Calculated properties

crystal  case  theory  remark  E_seg relative to a substitutional site in bulk Cu (negative if bound) [eV]
In segregated at the Σ3 (112)[1-10] symmetric tilt grain boundary in fcc Cu  solute on the Cu site 3.2 Å away from the interface plane, boundary area of 0.63 nm² per solute atom  r²SCAN  this method missed its lab check  -0.29